Calculated properties

Zr₃GeO₈ (Cmmm, No. 65), Sb substituting for Zr (Sb_Zr) (site 1 of 2), 1-in-12 replacement / PBEsol / substitution energy 6.66 eV